Simulation summary

- β-CsBiS2 (P21/c): HSE06 hybrid DFT calculated smallest direct gap 2.53 eV; vs experimental value: band gap 1.43 eV (β, CsSbS2 type)
- B<sub>2</sub>Cs<sub>2</sub>Nb<sub>2</sub>O<sub>9</sub> (Cm): HSE06 hybrid DFT calculated smallest direct gap 5.13 eV